Computed values

amorphous In-Ga oxide (In:Ga = 3:1), O atom (neighbours Ga at 1.83 Å (which has 4 O), Ga at 1.87 Å (4 O), In at 2.27 Å (6 O); 2.13 Å from the defect) at an O vacancy (charge +2; the missing O was bonded to 1 In and 2 Ga; nearest metals Ga at 2.0 Å, Ga at 2.1 Å, In at 2.2 Å, Ga at 3.2 Å and In at 3.2 Å); LAK with a full core hole on r2SCAN geometries (remark: such values missed their lab check; a learned potential made the glass); O K-edge XANES onset shift (same atom, with defect minus without): 0.10 eV; O K-edge XAS spectral centroid relative to that of the same atom in the absence of the defect: 0.06 eV
amorphous InGaZnO4, O atom (of a hydroxyl; neighbours Zn at 1.94 Å (which has 4 O), In at 2.15 Å (5 O), In at 2.30 Å (5 O); H at 1.016 Å; 1.02 Å from the defect) at interstitial H (charge +1; as a hydroxyl; nearest metals In at 2.5 Å, Ga at 2.5 Å, Zn at 2.5 Å, In at 2.5 Å and In at 3.0 Å); r2SCAN with half a core hole (remark: such values missed their lab check; a learned potential made the glass); O K-edge XANES onset shift (same atom, with defect minus without): 1.89 eV; O K-edge XAS spectral centroid relative to that of the same atom in the absence of the defect: 1.34 eV
a-InGaZnO (In:Ga:Zn = 2:1:2), O atom (neighbours Zn at 1.90 Å (which has 4 O), Zn at 2.05 Å (4 O), In at 2.14 Å (6 O); 2.98 Å from the defect) at an O vacancy (charge +2; the missing O was bonded to 1 In, 1 Ga and 1 Zn; nearest metals Zn at 2.3 Å, Ga at 2.7 Å, In at 3.0 Å, In at 3.1 Å and Ga at 3.4 Å); r2SCAN with half a core hole (remark: such values missed their lab check; a learned potential made the glass); O K-edge XANES onset shift (same atom, with defect minus without): -0.03 eV; O K-edge XAS spectral centroid relative to that of the same atom in the absence of the defect: 0.06 eV
a-InGaZnO (In:Ga:Zn = 1:3:6), O atom (neighbours Zn at 1.90 Å (which has 4 O), Zn at 1.91 Å (4 O), In at 2.00 Å (4 O); 3.73 Å from the defect) at an O vacancy (charge +2; the missing O was bonded to 1 Ga and 2 Zn; nearest metals Ga at 1.8 Å, Zn at 2.6 Å, Zn at 3.0 Å, Zn at 3.3 Å and Zn at 3.5 Å); LAK with a full core hole on r2SCAN geometries (remark: such values missed their lab check; a learned potential made the glass; includes a lasting rearrangement of the glass); O K-edge XANES onset shift (same atom, with defect minus without): -0.92 eV; O K-edge XAS spectral centroid relative to that of the same atom in the absence of the defect: 0.26 eV
a-InGaZnO (In:Ga:Zn = 1:1:4), O atom (neighbours Zn at 1.91 Å (which has 3 O), Zn at 1.96 Å (4 O), Zn at 1.98 Å (4 O), Zn at 2.02 Å (4 O); 2.9 Å from the defect) at an O vacancy (charge +2; the missing O was bonded to 1 In, 1 Ga and 1 Zn; nearest metals In at 2.2 Å, Zn at 2.3 Å, Ga at 2.8 Å, Zn at 3.1 Å and Zn at 3.4 Å); r2SCAN with half a core hole (remark: such values missed their lab check; a learned potential made the glass); O K-edge XANES onset shift (same atom, with defect minus without): -0.08 eV; O K-edge XAS spectral centroid relative to that of the same atom in the absence of the defect: -0.11 eV
a-InGaZnO (In:Ga:Zn = 5:1:6), O atom (neighbours Zn at 1.96 Å (which has 4 O), Zn at 2.02 Å (4 O), In at 2.09 Å (4 O), Zn at 2.10 Å (4 O); 2.3 Å from the defect) at an O vacancy (charge 0; the missing O was bonded to 2 In and 2 Zn; nearest metals Zn at 2.1 Å, In at 2.3 Å, Zn at 2.3 Å, In at 2.5 Å and Zn at 2.9 Å); r2SCAN with a full core hole (remark: such values missed their lab check; a learned potential made the glass; it may ionize in a larger cell); O K-edge XANES onset shift (same atom, with defect minus without): -0.30 eV; O K-edge XAS spectral centroid relative to that of the same atom in the absence of the defect: -0.01 eV
a-InGaZnO (In:Ga:Zn = 10:1:1), O atom (neighbours In at 2.16 Å (which has 6 O), In at 2.19 Å (5 O), In at 2.21 Å (5 O), In at 2.41 Å (6 O); 1.77 Å from the defect) at an O vacancy (charge +2; the missing O was bonded to 3 In; nearest metals In at 1.7 Å, In at 2.3 Å, In at 2.4 Å, In at 3.1 Å and In at 3.3 Å); LAK with a full core hole on r2SCAN geometries (remark: such values missed their lab check; a learned potential made the glass; includes a lasting rearrangement of the glass); O K-edge XANES onset shift (same atom, with defect minus without): 0.14 eV; O K-edge XAS spectral centroid relative to that of the same atom in the absence of the defect: -0.03 eV
a-InGaZnO (In:Ga:Zn = 1:1:2), O atom (neighbours Zn at 1.87 Å (which has 4 O), Zn at 1.92 Å (4 O), In at 2.12 Å (5 O); 3.22 Å from the defect) at an O vacancy (charge +2; the missing O was bonded to 1 In, 1 Ga and 2 Zn; nearest metals Zn at 2.4 Å, Zn at 2.4 Å, Ga at 2.6 Å, Zn at 3.3 Å and Ga at 3.4 Å); LAK with a full core hole on r2SCAN geometries (remark: such values missed their lab check; a learned potential made the glass; includes a lasting rearrangement of the glass); O K-edge XANES onset shift (same atom, with defect minus without): -0.67 eV; O K-edge XAS spectral centroid relative to that of the same atom in the absence of the defect: -0.21 eV
amorphous In2O3, O atom (of a hydroxyl; neighbours In at 2.18 Å (which has 6 O), In at 2.23 Å (5 O), In at 2.36 Å (6 O); H at 0.984 Å; 0.98 Å from the defect) at interstitial H (charge +1; as a hydroxyl; nearest metals In at 2.5 Å, In at 2.6 Å, In at 2.9 Å, In at 3.1 Å and In at 3.3 Å); LAK with a full core hole on r2SCAN geometries (remark: such values missed their lab check; a learned potential made the glass; the structure isn't a minimum in HSE06); O K-edge XANES onset shift (same atom, with defect minus without): 2.11 eV; O K-edge XAS spectral centroid relative to that of the same atom in the absence of the defect: 0.74 eV
a-InGaZnO (In:Ga:Zn = 4:1:1), O atom (neighbours Ga at 1.96 Å (which has 4 O), Zn at 2.01 Å (4 O), In at 2.05 Å (4 O); 1.81 Å from the defect) at an O vacancy (charge +2; the missing O was bonded to 3 In and 1 Ga; nearest metals Ga at 1.6 Å, In at 2.1 Å, In at 2.5 Å, In at 2.8 Å and In at 3.3 Å); r2SCAN with half a core hole (remark: such values missed their lab check; a learned potential made the glass); O K-edge XANES onset shift (same atom, with defect minus without): -0.45 eV; O K-edge XAS spectral centroid relative to that of the same atom in the absence of the defect: -0.52 eV
amorphous Ga<sub>2</sub>O<sub>3</sub> (a-Ga<sub>2</sub>O<sub>3</sub>), O atom (neighbours Ga at 1.87 Å (which has 4 O), Ga at 1.90 Å (4 O), Ga at 1.92 Å (4 O); 2.81 Å from the defect) at an O vacancy (charge 0; the missing O was bonded to 3 Ga; nearest metals Ga at 1.5 Å, Ga at 1.6 Å, Ga at 2.2 Å, Ga at 3.4 Å and Ga at 3.5 Å); r2SCAN with a full core hole (remark: such values missed their lab check; a learned potential made the glass); O K-edge XANES onset shift (same atom, with defect minus without): 0.14 eV; O K-edge XAS spectral centroid relative to that of the same atom in the absence of the defect: -0.02 eV
In-Ga-O in the amorphous phase (In:Ga at. ratio 1:1), O atom (neighbours Ga at 1.81 Å (which has 4 O), Ga at 1.83 Å (4 O), In at 2.19 Å (6 O); 1.63 Å from the defect) at an O vacancy (charge +2; the missing O was bonded to 1 In and 3 Ga; nearest metals In at 2.0 Å, Ga at 2.3 Å, Ga at 2.5 Å, Ga at 2.6 Å and Ga at 2.9 Å); LAK with a full core hole on r2SCAN geometries (remark: such values missed their lab check; a learned potential made the glass); O K-edge XANES onset shift (same atom, with defect minus without): 0.04 eV; O K-edge XAS spectral centroid relative to that of the same atom in the absence of the defect: 0.59 eV
a-InGaZnO (In:Ga:Zn = 3:1:1), O atom (neighbours Ga at 1.86 Å (which has 4 O), In at 2.12 Å (5 O), In at 2.37 Å (6 O); 2.2 Å from the defect) at an O vacancy (charge +2; the missing O was bonded to 2 In and 1 Ga; nearest metals Ga at 1.9 Å, In at 2.2 Å, In at 2.2 Å, In at 3.4 Å and In at 3.8 Å); LAK with a full core hole on r2SCAN geometries (remark: such values missed their lab check; a learned potential made the glass; includes a lasting rearrangement of the glass); O K-edge XANES onset shift (same atom, with defect minus without): 0.34 eV; O K-edge XAS spectral centroid relative to that of the same atom in the absence of the defect: 0.22 eV
a-InGaZnO (In:Ga:Zn = 2:1:1), O atom (of a hydroxyl; neighbours In at 2.17 Å (which has 6 O), In at 2.25 Å (6 O), In at 2.29 Å (6 O); H at 0.967 Å; 0.97 Å from the defect) at interstitial H (charge +1; as a hydroxyl; nearest metals In at 2.7 Å, In at 2.7 Å, In at 2.8 Å, In at 3.2 Å and Ga at 3.4 Å); LAK with a full core hole on r2SCAN geometries (remark: such values missed their lab check; a learned potential made the glass); O K-edge XANES onset shift (same atom, with defect minus without): 2.08 eV; O K-edge XAS spectral centroid relative to that of the same atom in the absence of the defect: 1.17 eV
In-Zn-O in the amorphous phase (In:Zn at. ratio 1:3), O atom (neighbours Zn at 1.95 Å (which has 4 O), Zn at 2.13 Å (4 O), In at 2.18 Å (5 O), In at 2.30 Å (6 O); 2.21 Å from the defect) at an O vacancy (charge +2; the missing O was bonded to 1 In and 4 Zn; nearest metals Zn at 2.0 Å, Zn at 2.0 Å, In at 2.3 Å, Zn at 2.8 Å and Zn at 2.9 Å); r2SCAN with half a core hole (remark: such values missed their lab check; a learned potential made the glass); O K-edge XANES onset shift (same atom, with defect minus without): 0.12 eV; O K-edge XAS spectral centroid relative to that of the same atom in the absence of the defect: 0.02 eV
a-InGaZnO (In:Ga:Zn = 1:3:2), O atom (of a hydroxyl; neighbours Ga at 1.99 Å (which has 5 O), Ga at 2.00 Å (4 O), In at 2.44 Å (6 O); H at 0.970 Å; 0.97 Å from the defect) at interstitial H (charge +1; as a hydroxyl; nearest metals Ga at 2.5 Å, Ga at 2.6 Å, In at 2.9 Å, In at 3.3 Å and Zn at 3.5 Å); LAK with a full core hole on r2SCAN geometries (remark: such values missed their lab check; a learned potential made the glass); O K-edge XANES onset shift (same atom, with defect minus without): 1.55 eV; O K-edge XAS spectral centroid relative to that of the same atom in the absence of the defect: 0.67 eV